DFT results

Zr6MnCl15 [Im-3m, #229] by r2SCAN+rVV10 => manganese electric field gradient (Vzz) -12.4 ×10²¹ V/m², EFG asymmetry parameter η at the Mn site 0.00, absolute value of the nuclear quadrupole coupling constant of manganese 99.3 MHz, highest-frequency Mn NQR line 29.8 MHz, zirconium electric field gradient (Vzz) -5.41 ×10²¹ V/m², EFG asymmetry parameter η at the Zr site 0.00
Al3CuY4 [P4/mmm, #123] by r2SCAN => shear modulus G 38.7 GPa, Young's modulus E 97.4 GPa, lateral contraction ratio ν 0.26, theoretical density 4.55 g/cm³, K 67.6 GPa, universal elastic anisotropy (AU) 1.8